r2SCAN molecular dynamics gives the recoil ejection of N from the surface of β-Si₃N₄(0001) with 6.0 Cl per nm² and 6.0 NH per nm² (N recoil perpendicular to and away from the surface, site 1.73 Å below the outermost atom, 3 N–Si surface bonds, cell area 1.50 nm², 0 K) (remark: not checked against measurements; from the kinematics of one elastic head-on hit from behind, so not a sputtering threshold) a kinematic minimum of the He ion energy for producing the threshold recoil of 19.5 eV, a kinematic minimum of the Ne ion energy for producing the threshold recoil of 13.9 eV, a kinematic minimum of the Ar ion energy for producing the threshold recoil of 17.5 eV, a kinematic minimum of the Kr ion energy for producing the threshold recoil of 27.4 eV, a kinematic minimum of the Xe ion energy for producing the threshold recoil of 38.6 eV and an electron energy Ee required to produce the threshold recoil in a head-on elastic collision of 79.7 keV.